| crystal | system | functional | remark | ¹²⁵Te principal hyperfine coupling of smallest magnitude [MHz] | intermediate-magnitude principal value of the ¹²⁵Te hyperfine tensor [MHz] | ¹²⁵Te hyperfine tensor eigenvalue largest in magnitude [MHz] |
|---|---|---|---|---|---|---|
| Si-I | C at a substitutional site complexed with Te at a substitutional site, charge +1, spin 1/2, about C3v symmetry, nucleus: Te with 3 Si at 2.58 Å, part of the defect, 2.97 Å from the atom with the most spin | HSE06 | sensitive to the k-mesh; rough, as it's sensitive to the k-mesh; the isotropic part lacks core polarization; in a test radical the isotropic part was over 25% off the all-electron value | -1414 | -1414 | -1557 |